Calculated properties

MACE-MPA-0 (machine-learned potential) predicts that La3Al4Ge2 (C2/m) (remark: without LO-TO splitting) has a highest-frequency Γ mode without LO–TO splitting of 391 cm⁻¹.
DFT-LDA predicts that Ta2Co3NiSi4 (P-4m2, no. 115) (remark: doubtful; without LO-TO splitting) has a highest-frequency Γ mode without LO–TO splitting of 579 cm⁻¹.
EAM (force field) predicts that Ta4Mo3 (C2/m, no. 12) (remark: without LO-TO splitting) has a highest-frequency Γ mode without LO–TO splitting of 222 cm⁻¹.
PET-OMAD-S+D3(BJ) (machine-learned potential) predicts that C54H58Ge2 (P-1, no. 2) (remark: without LO-TO splitting) has a highest-frequency Γ mode without LO–TO splitting of 3125 cm⁻¹.
SevenNet-0 (machine-learned potential) predicts that NbW2CoAl2 (Pmma, no. 51) (remark: doubtful: it relaxed to a cell whose proportions differ from the given one's by over 8%; without LO-TO splitting) has a highest-frequency Γ mode without LO–TO splitting of 366 cm⁻¹.
rVV10 predicts that C4H4N8O2 (P21/c, no. 14) (at a pressure of 3 GPa) (remark: without LO-TO splitting) has a highest-frequency Γ mode without LO–TO splitting of 3248 cm⁻¹.
PET-MAD-S 1.6 (machine-learned potential) predicts that Au4AgSb (Cmmm) (remark: without LO-TO splitting) has a highest-frequency Γ mode without LO–TO splitting of 129 cm⁻¹.
vdW-DF2 predicts that NbAg2 (Immm) (remark: without LO-TO splitting) has a highest-frequency Γ mode without LO–TO splitting of 148 cm⁻¹.
DFT-LDA gives PtS (P42/mmc) (-1.5% biaxial strain in the (001) plane) (remark: without LO-TO splitting) a highest-frequency Γ mode without LO–TO splitting of 496 cm⁻¹.
DFT (PBEsol) gives AgCu2PTe4 (I-42m, no. 121) (remark: without LO-TO splitting) a highest-frequency Γ mode without LO–TO splitting of 299 cm⁻¹.
PET-OMat-S (machine-learned potential) predicts that Ba2AgCu4Sb3 (P-4m2, no. 115) (remark: without LO-TO splitting) has a highest-frequency Γ mode without LO–TO splitting of 163 cm⁻¹.
DFT (PBEsol) gives Na2PtO3 (C2/m, no. 12) (remark: without LO-TO splitting) a highest-frequency Γ mode without LO–TO splitting of 570 cm⁻¹.